First-principles data

DFT-r2SCAN gives PtBe [Pm-3m] an ε″ (interband, 3 eV) of 11 and an ε″ (interband, 5 eV) of 8.2.
DFT-r2SCAN predicts that Cu4Au3Zn4 [Immm] has a per-atom electron population of the occupied Cu(3d) states of 9.8, a normalized first moment of the occupied Cu 3d projected density of states about E_F of -3.08 eV, a per-atom electron population of the occupied Au(5d) states of 9.8, a normalized first moment of the occupied Au 5d projected density of states about E_F of -5.12 eV, a per-atom electron population of the occupied Zn(3d) states of 10 and a normalized first moment of the occupied Zn 3d projected density of states about E_F of -7.78 eV.
DFT-r2SCAN gives BaMg3Rh2 [P6/mmm] a 400–700 nm absorption cross section per volume of a sphere in water in the small-particle limit of 20 μm²/μm³ and a 700–1350 nm absorption cross section per volume of a sphere in water in the small-particle limit of 8.0 μm²/μm³.
DFT-r2SCAN gives Sc6Bi2As [P-62m] an absolute value of eQV_zz/h at the arsenic nucleus of 56.4 MHz and a highest pure quadrupole resonance frequency of arsenic of 28.2 MHz.
r2SCAN+rVV10 gives C22H12Br4FeO2S16 [P1] a per-atom electron population of the occupied Fe(3d) states of 6.1, a normalized first moment of the occupied Fe 3d projected density of states about E_F of -5.30 eV, a per-atom electron population of the occupied H(1s) states of 0.6, a normalized first moment of the occupied H 1s projected density of states about E_F of -7.11 eV, a per-atom electron population of the occupied C(2p) states of 2.5 and a normalized first moment of the occupied C 2p projected density of states about E_F of -6.55 eV.
DFT-r2SCAN gives FrLaNb2O7 [P4/mmm] an E_form of -3.08 eV/atom.
r2SCAN+rVV10 predicts that C16H8F4I2N2S [C2/c] has a ⟨V_Bader⟩(C) of 9.9 Å3, a ⟨V_Bader⟩(H) of 6.3 Å3, a ⟨V_Bader⟩(N) of 15.3 Å3, a ⟨V_Bader⟩(S) of 26.1 Å3, a ⟨V_Bader⟩(I) of 42.0 Å3 and a ⟨V_Bader⟩(F) of 15.2 Å3.
DFT-r2SCAN gives Ag2F3 [C2/c] a hole effective mass m_h* at 15° from [001] of 2.4 mₑ, a hole effective mass along b of 2.5 mₑ and a hole effective mass at 15° from the normal to the bc plane of 11 mₑ.
DFT-HSE06 predicts that K2LiCeCl6 [P21/c] has a largest sphere-integrated Ce moment magnitude of 0.98 μ_B.
DFT-r2SCAN gives Pt3Si4 [C2/m] an ε″ (interband, 0.5 eV) of 40, an ε″ (interband, 0.75 eV) of 39, an ε″ (interband, 1 eV) of 20, an ε″ (interband, 1.25 eV) of 13, an ε″ (interband, 1.5 eV) of 12 and an ε″ (interband, 2 eV) of 12.
DFT-r2SCAN predicts that Mg2Rh [Pnma] has a worst-axis resistivity scaling figure of merit ρ_0 × λ of 16.4 ×10⁻¹⁶ Ω m².
DFT-r2SCAN gives Sc6FeCo5 [Immm] a max. atomic-sphere spin moment m_s of 2.28 μ_B.